We ran hybrid DFT (HSE06) on the Be_Al–H_i pair in wurtzite aluminum nitride (P6_3mc) (charge -1, spin 1/2, about Cs symmetry, nucleus: N with 4 Al at 1.87 to 1.92 Å and 1 H at 2.14 Å, 2.14 Å from the atom with the most spin) (remark: this charge is never the stable one) and found that its ¹⁴N HFC principal value A_ii (lowest in magnitude) is 8.07 MHz, its intermediate-magnitude principal value of the ¹⁴N hyperfine tensor is 8.09 MHz, its largest-magnitude principal value of the ¹⁴N hyperfine tensor is 16.9 MHz and its core spin-polarisation contribution to the ¹⁴N Fermi contact term is -2.57 MHz.
We ran ωB97X-D3(BJ) on the gas-phase reaction HfCp2Cl2 + cyclo[OSiH2OSiH2OSiH2] → Hf(OSiH2OSiH2OSiH2(cyclo[CHCHCHCHCH]))CpCl2 (second reactant: a molecular model of a siloxane ring of three Si; surface modeled: silica) and found that its Hirshfeld charge on Hf in the product is 0.64 e and its Hirshfeld (stockholder) charge on the silicon atom at the site of reaction in the product is 0.42 e.
We ran binary-encounter-Bethe (BEB) theory on G0W0 levels//ωB97X-D3(BJ) on gaseous tBu-dad (name: 1,4-di-tert-butyl-1,4-diazabutadiene) (remark: this method missed its lab check) and found that its peak total electron-impact ionisation cross-section is 32.0 Å².
When an isolated Ti adatom at a close-packed step edge of Ag(100) is calculated with transition-state theory on RPBE with r2SCAN+rVV10's prefactor (remark: the same calculation in r2SCAN+rVV10 missed its lab check on barriers; the adatom is metastable, as it's lower once it enters or rearranges the surface; the prefactor is assumed, and may be tenfold off), the step-edge exchange rate per path for adatom descent at 25 °C is 7.5e+09 s⁻¹, the step-edge exchange rate per path for adatom descent at 100 °C is 2.7e+10 s⁻¹ and the step-edge exchange rate per path for adatom descent at 250 °C is 1.1e+11 s⁻¹.